First-principles data

## BaSrPtGe [R3m]
DFT-PBEsol results
mean density of states in a window of roughly ±0.2 eV centred on E_F: 0.644 states/eV per atom
mean carrier speed at the Fermi energy: 2.734 10⁵ m/s
polycrystalline shear modulus in the Voigt-Reuss-Hill approximation: 8.74 GPa
Young's modulus (Voigt–Reuss–Hill average): 23.09 GPa
C11: 66.72 GPa
C12: 28.48 GPa

## B1 hafnium(III) nitride
vdW-DF3-opt2 results
mean density of states in a window of roughly ±0.2 eV centred on E_F: 0.306 states/eV per atom
mean carrier speed at the Fermi energy: 10.86 10⁵ m/s

## TiNi2Ge [P63/mmc]
DFT (LDA) results
mean density of states in a window of roughly ±0.2 eV centred on E_F: 0.688 states/eV per atom

## Y2PtCd [Fm-3m]
DFT-PBEsol results
mean density of states in a window of roughly ±0.2 eV centred on E_F: 0.551 states/eV per atom
mean carrier speed at the Fermi energy: 4.707 10⁵ m/s
polycrystalline shear modulus in the Voigt-Reuss-Hill approximation: 29.75 GPa
Young's modulus (Voigt–Reuss–Hill average): 80.54 GPa
C11: 128.4 GPa
C12: 73.38 GPa